DFT results

[PBEsol+DMFT] MnBi2S4 (space group P-1), Sb substituting for Mn (site 2 of 2), 1 in 4 (remark: not the ground state): largest long-lived d-shell local moment in the paramagnetic state = 4.778 Bohr magnetons, maximum equal-time d-shell moment = 4.802 Bohr magnetons
[r²SCAN] TiZrMgO5(100) surface (space group C2/m, monoclinic), 10.0 Å film: avg. NN distance rNN = 1.910 Å, slab thickness d between the centres of the outermost atoms = 9.432 Å, min. internuclear distance = 1.706 Å